Computed values

## a-InZnO (In:Zn = 1:5), Zn atom (bonded to 4 O; 3.59 Å from the defect) at interstitial H (charge -1; as a hydroxyl; nearest metals Zn at 2.4 Å, Zn at 2.5 Å, In at 2.6 Å, Zn at 2.7 Å and In at 2.9 Å)
r2SCAN results
remark: such values missed their lab check; a learned potential made the glass; it may ionize in a larger cell; metals trap two of the electrons, and in HSE06 such forms are almost never as stable as charge +1
⁶⁷Zn quadrupolar coupling constant C_Q: 19.0 MHz
asymmetry parameter of the nuclear quadrupole interaction: 0.61

## substitutional Sn on the W site next to S vacancy in freestanding 2H-WS2 monolayer
rev-vdW-DF2 results
remark: such values missed their lab check
charge-state transition level (2-/-) referenced to the VBM: 2.01 eV
charge-state transition level (2-/-) under the CBM: -0.14 eV
(-1/-2) charge transition level relative to the vacuum level: -3.92 eV

## aqueous conversion of [ZnBr(H2O)5]⁺ (octahedral, singlet) to [ZnBr(H2O)3]⁺ (tetrahedral, singlet), reaction balanced with liquid water
PBE0-D3(BJ)/SMD//B3LYP-D4 with no outer waters results
remark: not checked against measurements
Gibbs energy change under standard-state conditions at 25 °C: -5.3 kJ/mol

## Si(100)-(2×1) with one OH and one H coadsorbed on each dimer in a non-alternating arrangement along the row, O atom (in O3Ru; bonded to Ru, and to Si of the surface; accepting an H bond from O) of reacted RuO4 (split into O2Ru (on Si) and 2 × O (on Si)), θ = 0.85 nm⁻²
r2SCAN on r2SCAN+rVV10 geometries results
remark: other products may be lower; less sure, as electrons probably drifted into a level that the hole pulls down
Bader charge of O with the core hole (hole charge included): -0.84 e
Bader electron gain ΔN of the adsorbate in response to core ionization (overestimates the transferred charge): 0.54

## clean GaN(0001) 2x2, Ga adatom model, reaction Al(CH3)3(g) → Al(CH3)2* + CH3* (dissociative adsorption; Al(CH3)2 goes to the Ga rest atom and CH3 to the Ga adatom) at an adatom and the nearest rest atom (bare Ga and bare Ga), 1.05 nm² supercell
r2SCAN+rVV10 results
remark: the saddle covers only a later part of the step
R(Al-Ga) in the transition-state geometry, new bond: 3.53 angstrom
R(C-Ga) in the transition-state geometry, new bond: 2.00 angstrom
transition-state interatomic distance of the Al–C bond broken in the reaction: 2.85 angstrom
lower bound on ν‡ (imaginary mode, absolute value): 74 cm^-1

## the gas-phase dissociative ionization e⁻ + SnH2(NH2)2 → SnH2(NH2)⁺ + NH2 + 2 e⁻
r2SCAN-D4//ωB97X-D3(BJ) results
remark: not checked against measurements
Eth (thermochemical, 0 K): 9.91 eV

## the Σ3 (11-1)/(-1-15)[1-10] asymmetric tilt grain boundary in rock-salt TaC
PBEsol + SOC + Landauer transport results
remark: the same calculation in r2SCAN missed its lab check on pure metals' clean boundaries
specific resistance: 2.66 fΩ m²
mean electron reflection probability for incidence from the (11-1) grain: 75.4 %
mean electron reflection probability for incidence from the (-1-15) grain: 72.5 %
G/A (Landauer): 0.2784 ×10¹⁵ S/m²

## the gas-phase reaction SiMeCl3 + H2O → SiMeCl2(OH) + HCl
transition-state theory on ωB97M-V//PBE0-D3(BJ) results
remark: not checked against measurements; the barrier from the reactants' complex may be much higher
lg(k′/s⁻¹) at 200 °C and 100 Pa coreactant partial pressure, pseudo-first-order: -6.0
lg(k′/s⁻¹) at 300 °C and 100 Pa coreactant partial pressure, pseudo-first-order: -4.5
lg(k′/s⁻¹) at 400 °C and 100 Pa coreactant partial pressure, pseudo-first-order: -3.4

## gaseous Nb(OH)2, name: dihydroxoniobium
binary-encounter-Bethe (BEB) theory on Hartree-Fock orbitals with an ωB97M-V threshold results
remark: not checked against measurements; Hartree-Fock's electronic state may differ from DFT's
total electron-impact ionization cross section at 50 eV: 8.25 Å²
total electron-impact ionization cross section at 70 eV: 8.77 Å²
total electron-impact ionization cross section at 100 eV: 8.66 Å²
total electron-impact ionization cross section at 200 eV: 7.12 Å²
total electron-impact ionization cross section at 500 eV: 4.32 Å²
total electron-impact ionization cross section at 1000 eV: 2.66 Å²

## O dangling bond (backed by one Ge) near the interface of GeO2 on Ge(001), at a depth of 5.0 Å in amorphous GeO2 from interface 2
HISS results
remark: one site in one model; the same calculation in HSE06 missed its lab check
thermodynamic charge-state transition energy (0/-1) from the top of the germanium valence band: 0.22 eV

## In on B's site in free-standing monolayer h-BN
r2SCAN+rVV10 results
remark: depends on the cell's size; a lower bound, as the guest's own compounds aren't counted; not checked against measurements
ΔHf(q = 0), B-rich, In referenced to its elemental solid: 6.74 eV
ΔHf(q = 0), N-rich, In referenced to its elemental solid: 4.05 eV

## the gas-phase dissociative ionization e⁻ + CF3CF2CH3 → CH3CF2CF2⁺ + F + 2 e⁻, parent molecule: 1,1,1,2,2-pentafluoropropane
r2SCAN-D4//ωB97X-D3(BJ) results
Eth (thermochemical, 0 K): 13.84 eV

## adsorbed H2 on bare W(110), coverage 0.88 × 10¹⁴ cm⁻², molecular state
rev-vdW-DF2 results
remark: partly dissociated, with a bond stretched by over 18%; at best metastable, as a reacted form is lower in r2SCAN+rVV10
shortest H(adsorbate)-W(surface) bond length: 1.90 angstrom

## the gas-phase dissociative electron attachment e⁻ + SiH2BrI → SiH2I + Br⁻
CCSD(T)//ωB97X-D3(BJ) results
remark: not checked against measurements
Eth (thermochemical, 0 K): 0.56 eV

## germanium, substitutional oxygen, at the measured lattice, charge -2, Cs symmetry, local vibrational mode: the highest of 2, an asymmetric Ge-O-Ge stretch
r2SCAN results
Δω_harm (¹⁶O → ¹⁸O at the defect O): -35.5 cm^-1

## amorphous WO3 with 4.1 × 10¹⁴ OH/cm² (model of W native oxide), reaction O-H* + HfCl4 → O-HfCl3* + HCl, surface cell area 1.46 nm²
r2SCAN+rVV10 results
remark: one patch of a glass that a learned potential made
H–Cl separation at the saddle point for the bond that forms: 1.41 angstrom
Hf–O separation at the saddle point for the bond that forms: 2.14 angstrom
O–H separation at the saddle point for the bond that breaks: 1.43 angstrom
Hf–Cl separation at the saddle point for the bond that breaks: 2.73 angstrom
lower limit on the imaginary-mode wavenumber at the TS: 273 cm^-1
zero-point energy correction to the transition-state energy relative to the separated reactants: -0.11 eV